Calculated properties

ωB97M-V//r2SCAN+rVV10 predicts that the reaction H2S(g) → SH* + H* (dissociative adsorption; SH goes to the Ga atom and H to the As atom) at two top atoms that face each other across a trough (bare Ga and bare As) on clean GaAs(110) (1.35 nm² cell) (remark: not checked against measurements) has a reactant adsorption energy (negative if bound) of -0.76 eV and a reaction energy relative to the separated reactants of -0.62 eV. PBEsol gives bulk diffusion of Nb in Mo (remark: the same calculation in r2SCAN missed its lab check) a sum of migration energy and any defect formation energy of 4.26 eV. LDA predicts that SnSSe(Se-Sn-S)/ZrS2, halfway between AbC AcB and AbC BaC, SnSSe on top and its atoms listed from the bottom (atomic planes listed from the bottom, A/B/C for anions, layers strained to share one in-plane unit cell) (remark: not checked against measurements) has a ΔE vs. AbC AcB stacking of 24.84 meV per unit cell, a distance from the top atomic plane of the lower layer to the bottom atomic plane of the upper layer of 2.973 angstrom and an electrostatic potential offset between vacuum plateaus (top minus bottom) of -179.0 mV. LAK on r2SCAN geometries predicts that an O atom (bonded to 3 In; 2.93 Å from the defect) at interstitial H (charge -1; as a hydroxyl; nearest metals Zn at 2.1 Å, Zn at 2.4 Å, In at 2.7 Å, In at 2.8 Å and In at 2.9 Å) in a-In-Zn-O (cation ratio In:Zn = 2:1) (remark: such values missed their lab check; a learned potential made the glass; it may ionize in a larger cell; metals trap two of the electrons, and in HSE06 such forms are almost never as stable as charge +1) has a C_Q (e²qQ/h) of ¹⁷O of -1.77 MHz. RPBE on r2SCAN geometries gives K on Ti's site in Ti3SiC2 (P63/mmc) (the lowest of the inequivalent sites) (remark: not checked against measurements) a dissolution energy of K with elemental bulk K and Ti as reference states of 6.09 eV. r2SCAN+rVV10 on rev-vdW-DF2 geometries gives an ordered monolayer of the aminosilane C15H35NSi (O-H* + R-SiMe2(NMe2) → O-SiMe2R* + HNMe2, R = undecyl) on fully OH-capped 4H-SiC(0001) surface, one OH per topmost Si (3.05 molecules/nm², 1 per cell) (remark: not checked against measurements; on the hexagonally stacked one of this polytype's two terraces; the reference surface relaxed to a lower form) a ΔE_rxn per molecule (vs uncoated surface + gas, negative if favourable) of -0.87 eV. r2SCAN+rVV10 on rescaled r2SCAN geometries predicts that B at a vacancy trap on the Co sublattice of cobalt disilicide (Fm-3m) (remark: not checked against measurements; the lowest interstitial has a host atom off its site, which may take a high barrier to reach; in the undisturbed crystal it would dissolve less, bind to vacancies much more strongly and perhaps move faster) has a common logarithm of the vacancy content per matrix atom that puts half of the B in B–vacancy complexes at 100 °C of -19.0, a common logarithm of the vacancy content per matrix atom that puts half of the B in B–vacancy complexes at 400 °C of -10.3 and a common logarithm of the vacancy content per matrix atom that puts half of the B in B–vacancy complexes at 800 °C of -6.3. PBEsol gives 6-atom magnesium cluster on the (0001) surface of ruthenium (non-reacted adsorption configuration) (remark: the same calculation in r2SCAN+rVV10 missed its lab check) an energy change on going from the flat-lying to the heaped or upright form of 1.09 eV. DD-r2SCAN + one-dimensional multiphonon theory with HSE06 coupling predicts that N substituting for O (N_O) in magnesium oxide (total magnetic moment 2 μB for q = +1 and 1 μB for q = 0) (remark: from an extrapolated curve; such values missed their lab check badly, and real capture can be far faster) has a direct multiphonon hole capture cross-section at room temperature, charge state 0 of 4.9e-16 cm². HSE06 predicts that Sc on Sb's site in orthorhombic Sb2Se3 (Pnma) (on the 4c site with 5 Se neighbours at a mean 2.84 Å) (remark: a charge may not be stable; a further charge may be stable) has a highest thermodynamically stable charge state of 2 e and a lowest thermodynamically stable charge state of 0.00 e. BEEF-vdW on rev-vdW-DF2 geometries predicts that an ordered monolayer of the thiol C4H10S (R-SH → RS* + H*, R = butyl, H* on a surface anion) on bare tetragonal SrTiO3(001), SrO-ended (3.3 molecules/nm², 1 per cell) (remark: this kind of calculation missed its lab check; such changes were mostly too negative) has a work function shift ΔΦ on coating (vacuum-level step, excluding band bending) of 2.33 eV. r2SCAN molecular dynamics predicts that the recoil ejection of H from the surface of p(2×2)-reconstructed Ge(100) slab (initially adsorbate-free, tilted dimers) with HCl added at an areal density of 3.1 nm⁻² (H atom 0.52 Å below the topmost atom, with 1 H-Ge bond to the surface, 3.32 eV recoil along the outward surface normal, 1.28 nm² cell, 0 K, single trajectory) has an instantaneous E_k of H in the surface-normal direction at 2.27 fs of 2.26 eV, an instantaneous E_k of H in the surface-normal direction at 5.33 fs of 0.97 eV, an instantaneous E_k of H in the surface-normal direction at 9.97 fs of 0.41 eV and an instantaneous E_k of H in the surface-normal direction at 16.59 fs of 0.20 eV. r2SCAN+rVV10 on rev-vdW-DF2 geometries predicts that an ordered monolayer of the phosphonic acid C6H7O3P (R-PO(OH)2 → RPO3H* + ½ H2, R = phenyl) on bare Rh(111) (remark: not checked against measurements; a small difference, which magnifies errors) has a ΔE per added molecule (3.22 → 4.02 molecules/nm², ΔE < 0 favorable) of -2.6 eV and a ΔE per added molecule (4.02 → 4.60 molecules/nm², ΔE < 0 favorable) of -1.9 eV. optB86b-vdW on r2SCAN geometries gives an Os interstitial (Os_i) in titanium disilicide (Fddd) (remark: not checked against measurements) a dissolution energy of Os, referenced to bulk Os of 2.84 eV. r2SCAN gives an O atom (bonded to 2 Ga; to 3 Ga without the defect; 3.72 Å from the defect) at an O vacancy (charge +2; the missing O was bonded to 3 Ga; nearest metals Ga at 2.0 Å, Ga at 2.2 Å, Ga at 2.2 Å, Ga at 3.1 Å and Ga at 3.6 Å) in a-Ga-Zn-O (cation ratio Ga:Zn = 5:1) (remark: such values missed their lab check; a learned potential made the glass; the sign means little, as η is near 1) a C_Q (e²qQ/h) of ¹⁷O of 4.93 MHz and an asymmetry η_Q of the quadrupole coupling tensor of 0.91. r2SCAN with a full core hole predicts that an O atom (neighbours Ga at 1.84 Å (which has 4 O), Ga at 1.86 Å (4 O), In at 2.16 Å (5 O); 3.61 Å from the defect) at an O vacancy (charge +2; the missing O was bonded to 1 In and 2 Ga; nearest metals Ga at 1.8 Å, In at 1.9 Å, Ga at 2.9 Å, Ga at 3.2 Å and In at 3.7 Å) in amorphous In-Ga oxide (In:Ga = 1:1) (remark: such values missed their lab check; a learned potential made the glass) has an O K-edge absorption onset shift relative to the same atom without the defect of 0.63 eV and a change in oxygen K-edge X-ray absorption centroid energy from that of the same atom without the defect of -0.10 eV. r2SCAN on HSE06 geometries gives Re substituting for Al (Re_Al) in α-alumina (R-3c) (charge +2, spin 1, about C1 symmetry, nucleus: O with 3 Al at 1.88 to 2.05 Å and 1 Re at 1.95 Å, 1.95 Å from the atom with the most spin) (remark: in a test radical the isotropic part was over 25% off the all-electron value) an a_iso(¹⁷O) of -8.79 MHz and an anisotropic part b of the ¹⁷O hyperfine interaction (A∥ = a_iso + 2b) of 4.84 MHz. r2SCAN predicts that an O atom (bonded to 1 In, 1 Ga and 1 Zn; 3.79 Å from the defect) (the lower in coupling of 2 such) at interstitial H (charge +1; as a hydroxyl; nearest metals Zn at 2.5 Å, Zn at 2.5 Å, Zn at 2.6 Å, In at 2.7 Å and In at 3.2 Å) in amorphous In-Ga-Zn oxide (In:Ga:Zn = 2:1:3) (remark: such values missed their lab check; a learned potential made the glass; includes a lasting rearrangement of the glass) has a C_Q (e²qQ/h) of ¹⁷O of 4.80 MHz and an asymmetry η_Q of the quadrupole coupling tensor of 0.34. rev-vdW-DF2 predicts that SiH3SiH2 adsorbed on Si-terminated Mo3Si(110) precovered with 8.9 Cl per nm² (1.35 nm² cell) (remark: this method missed its lab check on clean surfaces; the layer rearranges into a higher form than its reference, and a lower one may exist; an adsorbate has partly split) has an adsorption energy relative to that on the clean surface (positive = destabilized) of 2.57 eV. r2SCAN gives a Zn atom (bonded to 4 O; 2.10 Å from the defect) at an O vacancy (charge +2; the missing O was bonded to 1 In, 1 Ga and 1 Zn; nearest metals Ga at 2.1 Å, Zn at 2.1 Å, In at 2.2 Å, Ga at 3.1 Å and Ga at 3.3 Å) in a-In–Ga–Zn–O with cation ratio In:Ga:Zn = 3:2:1 (remark: not checked against measurements; a learned potential made the glass; without the cell's charged background, about 0.2 eV higher per unit of positive charge; with the core hole its sign may differ) a Zn 1s binding energy shift in the initial-state approximation, relative to the Zn mean in the pristine film of 0.88 eV and a Zn 1s binding energy shift without final-state effects, relative to the same atom in the absence of the defect of 0.57 eV. HSE06 on r2SCAN geometries gives an O atom (bonded to 2 Ga and 1 Zn at 1.84 to 1.94 Å) in amorphous In-Ga-Zn oxide (In:Ga:Zn = 2:3:1) (defect-free, quenched sample 3) (remark: such values missed their lab check; a learned potential made the glass) a C_Q (e²qQ/h) of ¹⁷O of 4.54 MHz. HSE06 on r2SCAN geometries predicts that a Zn atom (bonded to 4 O; 3.89 Å from the defect) at an O vacancy (charge +2; the missing O was bonded to 1 Ga and 2 Zn; nearest metals Zn at 2.3 Å, Zn at 2.6 Å, Ga at 2.9 Å, Zn at 3.1 Å and Zn at 3.1 Å) in a-Ga-Zn-O (cation ratio Ga:Zn = 1:2) (remark: such values missed their lab check; a learned potential made the glass) has a ⁶⁷Zn C_Q of -25.4 MHz. r2SCAN gives K impurity in rhodium silicide (Pnma) (chemical-potential range limited by precipitation of the pure elements or by vacancies forming spontaneously, without other compounds as competing phases) (remark: this method missed its lab check; this route is in doubt) an activation energy for Si-vacancy-mediated diffusion at equilibrium under Rh-rich conditions, referenced to the most stable site of 2.00 eV and a Q (V_Si mechanism, equilibrium, Si-rich, from the most stable site) of 4.90 eV. RPBE on r2SCAN+rVV10 geometries predicts that a shorted capacitor of monoclinic (P21/c) ZrO2 (001) between Ta-ended TaN(111) electrodes (8 cation planes thick, clamped to the polar phase's lattice, twofold axis a along the polar phase's long axis, rock-salt TaN strained to fit the film, abrupt single-domain model) (remark: the same calculation in HSE06 missed its lab check; a band edge may be pinned at the Fermi level) has an electron barrier height averaged over both interfaces of 0.27 eV and a valence band offset to the electrode Fermi level, averaged over both interfaces of 3.50 eV.